With HISS, we obtain for interstitial H near the interface of pseudomorphic Si0.5Ge0.5 on Si(001) (4.2 Å into Si0.5Ge0.5 from interface 1, Si coordination 2 (charge +1) and 1 (charge -1)) (remark: one site in one model; shallow levels aren't counted) a stable charge with the Fermi level at the VBM of Si0.5Ge0.5 of 1 e and a stable charge with the Fermi level at the CBM of Si0.5Ge0.5 of -1 e.